First-principles data

MACE-MPA-0 (machine-learned potential) predicts that the (10-10) surface of Sc3PtZn3Si2 in P-62m (22.5 Å film) has a surface energy per unit area of 1.5 J/m2.

DFT (PBEsol) gives eta-Ni3Ti(0001) in P6_3/mmc, #194 (6.2 Å film) an electronic DOS in a window of about ±0.2 eV centered on the Fermi energy of 1.258 states/eV per atom.

MACE-MPA-0 (machine-learned potential) gives Sr3Al2SnO9 in P-3m1 a compression modulus of 153 GPa.

TASK gives a nanosheet of rhombohedral Te2Se in R3m, #160 (2 layers) a hole eff. mass (directional harmonic avg.) of 0.732 m₀.

HSE06 hybrid DFT predicts that monoclinic W3Ta4(010) in Cm, #8 (6.4 Å film) has an electronic DOS in a window of about ±0.2 eV centered on the Fermi energy of 0.747 states/eV per atom.

r2SCAN+rVV10 gives the neutral Ca_{La} defect in monoclinic Al7Cu2La2Ca in C2/m, #12 (36-atom cell, from the pure elements) a formation energy E_f of 0.5 eV.

SCAN+rVV10 predicts that the Ag_{Ru} defect in hexagonal PtRu3 in P6_3/mmc, #194 (1 in 18) (remark: doubtful: it includes the strain energy of another functional's geometry) has a substitution energy E_sub of 1.5 eV.

DFT (PBEsol) gives tetragonal TlHBr2(100) in I4/mcm, #140 (11.0 Å film) a calculated energy band gap of 2.4 eV.

revTPSS predicts that the neutral Va_{O} defect (3-fold site) in monoclinic anhydrous magnesium oxalate (MgC2O4) in P2_1/c, #14 (28-atom cell) has a calculated maximum bandgap in the neighbourhood of the Fermi energy of 2.065 eV and a calculated E_LUMO − E_HOMO of 2.023 eV.

r2SCAN-L predicts that trigonal AlZr6Te2 in P31m, #157 has an electronic DOS in a window of about ±0.4 eV centered on the Fermi energy of 0.775 states/eV per atom.

SCAN+rVV10 gives Bi2TeSe2 in Cm a mixing energy relative to Bi2Te3 and Bi2Se3 in the R3m structure of -3.293 meV/atom.

DFT (PBEsol) predicts that tetragonal Ni4Rh5(001) in I4/mmm, #139 (5.5 Å film) has a vacuum work function of 5.1 eV.